Calculated properties

KPdIn in F-43m | CHGNet 0.3.0 (machine-learned potential) | mean atomic volume 28.3 Å³ per atom
half-Heusler ScNiBi in F-43m | hybrid DFT (HSE06) | calculated minimum direct energy gap 1.311 eV
Ca$_{6}$MnFe$_{3}$O$_{12}$ in #5 | PBE+U | a-axis length 8.981 Å | unit cell dimension b 9.352 Å | unit cell dimension c 6.422 Å | cell angle beta (conventional cell) 93.30 deg
CdS in #186, lattice parameters set to CdSe values | PET-OMat-S (machine-learned potential) | shear modulus (VRH average) 17.98 GPa | Young's modulus (Voigt–Reuss–Hill average) 44.04 GPa | elastic stiffness c11 52.08 GPa | elastic stiffness c12 16.81 GPa | elastic stiffness c13 11.52 GPa | elastic stiffness c33 56.28 GPa; vs experiment: unstrained CdS (B4 (α-ZnS type), P63mc): C13 = 45.67 GPa (300 K); unstrained CdS (P63mc): Young's modulus = 42 GPa; unstrained CdS (greenockite, P63mc): C12 = 54 GPa (single crystal, 298 K); unstrained CdS (hexagonal (6mm), P63mc): C33 = 93.9 GPa (single crystal); unstrained CdS (hexagonal, P63mc): shear modulus = 15 GPa (293 K, polycrystal average from single-crystal data); unstrained CdS (wurtzite, P63mc): C11 = 84.31 GPa (single crystal, 300 K, adiabatic)
Re$_{2}$Si in #139 | PET-OMAD-S (machine-learned potential) | formation energy from the elements -0.28 eV/atom
ordered AlP$_{0.25}$As$_{0.75}$ in #215, +1% strain applied along the [001] axis | GFN1-xTB (tight binding) | strain energy per atom 0.365 meV atom⁻¹ | uniaxial stress (+ tensile, − compressive) 0.552 GPa
rutile-type SiO$_{2}$ | non-SCC DFTB (tight binding) | E − E(P6322) 154.4 meV atom⁻¹
In$_{2}$NAs in #160, (11$\bar{2}$0) biaxial strain, ε = +1% | SevenNet-l3i5 (machine-learned potential) | strain energy per atom 1.360 meV atom⁻¹ | average in-plane stress (tensile positive) 1.000 GPa